Calculated properties

We ran PBEsol on Pb4CdS5 (I4) and found that its elastic stiffness coefficient c<sub>13</sub> is 19.63 GPa, its elastic stiffness coefficient c<sub>33</sub> is 112.3 GPa, its elastic stiffness coefficient c<sub>44</sub> is 17.05 GPa, its ν (Hill average) is 0.297, its longitudinal wave velocity of the polycrystalline aggregate is 3.529 km/s and its aggregate shear-wave velocity V<sub>S</sub> is 1.897 km/s. We ran AM05 on a neutral gallium monovacancy (site 4 of 6) in Ga<sub>6</sub>PSb<sub>5</sub> (P3m1) (36-atom supercell, elemental reference states) (remark: doubtful: it includes the strain energy of another functional's geometry) and found that its E<sub>form</sub> is 1.78 eV. When the (11-20) surface of MgAs2O6 (P-31m) (4.8 Å film) is calculated with HSE06, the E<sub>vac</sub> − E<sub>VBM</sub> is 8.94 eV. We ran r2SCAN on a neutral beryllium monovacancy (site 2 of 2) in BeSe<sub>2</sub>Zn (Cm) (32-atom supercell, elemental reference states) and found that its E<sub>form</sub> is 3.83 eV. When the (11-20) surface of CsPbTlBr6 (P312) (7.5 Å film) is calculated with PBEsol+D3(BJ), the E<sub>vac</sub> − E<sub>VBM</sub> is 6.55 eV. We ran HISS on Al<sub>6</sub>Co<sub>3</sub>RhRu<sub>2</sub> (Pm) and found that its density of states within about 0.4 eV of the Fermi energy is 0.162 states/eV per atom. When Pt4AuZn3 (Fmmm) is calculated with PBEsol (remark: doubtful: it relaxed to a cell whose proportions differ from the given one's by over 8%), the density of states within about 0.4 eV of the Fermi energy is 0.333 states/eV per atom. When a (10-11) slab of Fe<sub>6</sub>Ge<sub>6</sub>Zr (P6/mmm) (3.8 Å slab) is calculated with r2SCAN (remark: not the ground state), the net magnetic moment μ is 1.23 Bohr magnetons per atom.